{"formula": "diamond-cubic Ge", "sg": "Fd-3m", "case": "Ga on Ge's site next to interstitial Li, at the measured lattice, charge 0, atom: Li with 1 Ga at 2.49 Å and 9 Ge at 2.56 to 2.89 Å, part of the defect", "xc": "HSE06 ΔSCF on r2SCAN geometries", "remark": "such values missed their lab check, which had only other elements; one k-point can split like atoms by about 0.3 eV", "Li 1s XPS chemical shift vs. interstitial Li (q = +1) [eV]": -0.37}
{"formula": "hydroxylated hexagonal La2O3(0001) with 10.0 × 10¹⁴ OH per cm²", "case": "band of the O-H stretch of OH bonded to Hf and La (one mode per cell) at the reacting site after the step O-HfCl3* + H2O → O-HfCl2(OH)* + HCl (earlier: HfCl4 binds at O-H and loses Cl as HCl), 1.2 nm² cell", "xc": "rev-vdW-DF2", "remark": "not checked against measurements; one of several forms of this termination; the product may have lower forms", "IR intensity per cell with the field normal to the surface [km/mol]": 6.7}
{"formula": "Pt at the coincidence interface of Cu(111) with Ta-terminated trigonal Ta2N(0001)", "case": "one solute atom per 0.72 nm², matched at 13:9 surface cells, rotated by 13.9°, Ta2N strained by -1.2% and -1.2%", "xc": "r2SCAN", "remark": "this method missed its lab check; an idealized interface, with no sites tried inside the Ta2N; the conductor would break within itself first", "change in ideal work of separation per segregant atom, Rice-Wang thermodynamic model, segregant on the Ta2N fracture surface (negative if embrittling) [eV]": -0.34, "segregation-induced change in W_sep per unit area (solute staying on the Ta2N fracture surface) [J/m²]": -0.08}
{"formula": "MgO", "sg": "Fm-3m", "case": "B on Mg's site next to Ti on Mg's site, charge +3, atom: B with 3 O at 1.40 to 1.41 Å and 3 Mg at 2.44 Å, part of the defect", "xc": "r2SCAN", "ground-state Bader charge of B [e]": 2.34}
{"formula": "rutile tin dioxide", "case": "substitutional rhenium impurity at the tin site, net spin 2 μB at charge +1 and 3 μB at charge 0", "xc": "HSE06 + one-dimensional multiphonon theory", "remark": "from an extrapolated curve; such values missed their lab check badly, and real capture can be far faster", "σp (direct multiphonon, 300 K, q = 0) [cm²]": 4.3e-23, "σp (direct multiphonon, 150 K, q = 0) [cm²]": 1.6e-23, "σp (direct multiphonon, 450 K, q = 0) [cm²]": 2.2e-22, "hole trapping coefficient at 300 K via direct multiphonon emission, trap charge state 0 prior to capture [cm³/s]": 4.2e-16, "apparent activation energy Eσ for hole capture at charge 0, from the cross-section near 300 K [eV]": 0.08}
{"formula": "outward C diffusion step at the TiSi(210) surface terminated by Si and Ti", "case": "axes b < c < a, 1.0 C atoms/nm², from its most stable site up to 2.15 Å deep to that on the surface", "xc": "rev-vdW-DF2", "remark": "not checked against measurements; a host atom moved far off its site", "ZPE-uncorrected overall barrier [eV]": 0.96, "zero-point vibrational energy (ZPVE) correction to the barrier height [eV]": 0.01, "prefactor of the rate constant at 300 °C [s⁻¹]": 4.2e+12}
{"formula": "thermal ALD of NiSi on Ni/Si-terminated NiSi(010) (axes b < a < c) from Ni(CH2CHCH2)Cp, then SiH2I2", "case": "doses: 10 Pa for 2 s then 100 Pa for 10 s, with 5 s purges", "xc": "a mean-field microkinetic model on r2SCAN+rVV10//rev-vdW-DF2 (worse than guessing on published processes)", "remark": "this model missed its lab check; growth from the precursor alone may be false; the precursor already loosens a ligand as it lands; the model has no sink for the precursor's carbon, so any that stays limits growth; some by-products' volatility is assumed; saturation is unsure, as dense layers rebuild the surface; no growth of NiSi, with solid C favoured; that may be false, as this functional puts deposition too far uphill; not yet steady; a gap in growth may be false, as a full layer can jam in the model", "net growth per cycle of nickel at a deposition temperature of 400 °C [atoms/nm²]": 0.014, "net growth per cycle of silicon at a deposition temperature of 400 °C [atoms/nm²]": 0.028}
{"formula": "BCl3 adsorbate on pristine zb ZnS(110), no passivation", "case": "coverage 0.82 per nm², intact", "xc": "ωB97M-V//r2SCAN+rVV10", "remark": "the same calculation in r2SCAN+rVV10 missed its lab check", "adsorption energy (negative if bound) [eV]": -0.98}
{"formula": "wurtzite gallium nitride", "case": "pair made of a substitutional oxygen impurity at the nitrogen site and a substitutional sulfur impurity at the nitrogen site, net spin 1 μB at charge +1 and 0 μB at charge 0", "xc": "DD-r2SCAN", "remark": "one charge is never the lowest (negative U); the pair isn't bound at some charges; one vibration describes it poorly; from an extrapolated curve; such values missed their lab check", "mean number of phonons emitted (Huang–Rhys factor) on relaxing in charge state 0 from the charge +1 geometry": 28}
{"formula": "a-In2O3", "case": "O atom (neighbours In at 2.03 Å (which has 5 O), In at 2.06 Å (6 O), In at 2.12 Å (6 O)), defect-free, quenched sample 6, 1 eV broadening, energy scale calibrated to ZnO's measured peak", "xc": "LAK with a full core hole on r2SCAN geometries", "remark": "not checked against measurements; a learned potential made the glass", "O K-edge XAS peak cross-section (1st of 4 peaks) [Mb]": 0.71, "cross section at the 2nd of 4 maxima in the O K-edge NEXAFS [Mb]": 0.80, "O K-edge absorption cross section at the 3rd of 4 peaks [Mb]": 0.63, "oxygen K-edge X-ray absorption cross section at peak 4 of 4 [Mb]": 0.54}
{"formula": "Si2=N• dangling bond near the Si3N4/polar Al0.25Ga0.75N interfaces", "case": "5.4 Å into the amorphous Si3N4 from interface 1, the metal face, (0001), of Al0.25Ga0.75N against Si3N4", "xc": "r2SCAN", "remark": "one site in one model; shallow levels aren't counted", "most stable defect charge state with the Fermi energy at the valence-band maximum of Al0.25Ga0.75N [e]": 1, "most stable defect charge when the Fermi energy is at the bottom of the Al0.25Ga0.75N conduction band [e]": -1}
{"formula": "O vacancy with 2 added H atoms near the amorphous HfO2/amorphous SiO2 interface", "case": "5.5 Å into the amorphous HfO2 from interface 1", "xc": "r2SCAN", "remark": "one site in one model; a lower structure may be missing; the passivant doesn't stay bonded at the defect; not checked against measurements", "energy required to remove 2 H as free atoms, with EF at the VBM of amorphous HfO2 [eV]": 9.98}